Computed values

| Crystal | Symmetry | System | Functional | Result |
|---|---|---|---|---|
| TaSi5Mo2Ru4 | I4/mmm | - | HISS | electronic density of states near the Fermi level (within about 0.4 eV) 0.346 states/eV per atom |
| Ni5PtCo2 | I4/mmm | - | OFR2 | electronic density of states near the Fermi level (within about 0.4 eV) 1.217 states/eV per atom; spin polarization near E<sub>F</sub> -69.41 %; largest atomic spin magnetic moment 1.773 μ_B |
| Be<sub>2</sub>PbSb<sub>4</sub>Sn | I-4 | - | SCAN | electronic density of states near the Fermi level (within about 0.4 eV) 0.110 states/eV per atom; E<sub>mix</sub> (ref. BeSnSb<sub>2</sub> and BePbSb<sub>2</sub>, both I-42d) 0.526 meV/atom |
| La3Bi6SbAs2 | C2/m | - | HISS+SOC | electronic density of states near the Fermi level (within about 0.4 eV) 0.500 states/eV per atom |
| Ag<sub>2</sub>Ca<sub>3</sub>Zn | P2/m | - | DFT-r2SCAN | electronic density of states near the Fermi level (within about 0.4 eV) 0.674 states/eV per atom |
| Au<sub>3</sub>CuTa<sub>4</sub>Zr<sub>4</sub> | I4mm | - | DFT-r2SCAN | electronic density of states near the Fermi level (within about 0.4 eV) 0.787 states/eV per atom |
| ZrMoTe4 | Pmmn | - | DFT-r2SCAN | electronic density of states near the Fermi level (within about 0.4 eV) 0.616 states/eV per atom |
| AgAuSr | P-1 | - | DFT-r2SCAN | electronic density of states near the Fermi level (within about 0.4 eV) 0.339 states/eV per atom |
| ordered Hf<sub>0.5</sub>Zr<sub>0.5</sub>V<sub>5</sub> | C2/m | -0.8% biaxial strain in the (001) plane | DFT-PBEsol | electronic density of states near the Fermi level (within about 0.4 eV) 1.611 states/eV per atom; total energy per atom referenced to zero strain 0.710 meV/atom; mean in-plane stress σ<sub>∥</sub> (positive = tensile) -1.015 GPa |
| enargite AsCu<sub>3</sub>S<sub>4</sub> | - | - | DFT (LDA) | electronic density of states near the Fermi level (within about 0.4 eV) 0.177 states/eV per atom |
| TaGe | Fdd2 | - | DFT (LDA) | electronic density of states near the Fermi level (within about 0.4 eV) 0.806 states/eV per atom |
| hexagonal nickel monotelluride | - | - | DFT-r2SCAN | electronic density of states near the Fermi level (within about 0.4 eV) 0.623 states/eV per atom; maximum zone-centre phonon frequency ω<sub>max</sub> of the modelled cell 193.2 cm^-1 |